Calculated properties

r²SCAN gives cubic As1 Au1 Pt6 (space group Fm3̄m) (at the lattice parameters of Pt₆AuSb) a lowest zone-center optical phonon frequency (negative if imaginary) of -128.0 cm-1.
PBEsol gives orthorhombic S1 Se2 Y2 (space group Immm) a lowest zone-center optical phonon frequency (negative if imaginary) of 92.40 cm-1, an average high-frequency dielectric constant of 7.414 and a n_∞ (orientational average) of 2.723.
Stillinger-Weber (force field) predicts that rhombohedral Cd7 S4 Te3 (space group R3m) has a lowest zone-center optical phonon frequency (negative if imaginary) of 28.26 cm-1.
r2SCAN+rVV10 predicts that trigonal Ge3 Se4 Sn1 (space group P3m1) (remark: doubtful: it relaxed to a cell whose proportions differ from the given one's by over 8%) has a lowest zone-center optical phonon frequency (negative if imaginary) of 54.20 cm-1.
MACE-MPA-0 (machine-learned potential) gives tetragonal Co3 Zn1 (space group P4/mmm) a lowest zone-center optical phonon frequency (negative if imaginary) of 136.3 cm-1.
HSE06 gives tetragonal Ni1 Rh5 (space group P4/mmm) (under 4 GPa) a lowest zone-center optical phonon frequency (negative if imaginary) of 101.9 cm-1.
HSE06 predicts that NiIn2 (space group Fm-3m) (+1% biaxial strain in the (001) plane) has a lowest zone-center optical phonon frequency (negative if imaginary) of 130.9 cm-1.
HSE06 predicts that BaIrNiCu (space group R3m) (-0.8% biaxial strain in the (0001) plane) has a lowest zone-center optical phonon frequency (negative if imaginary) of 47.87 cm-1.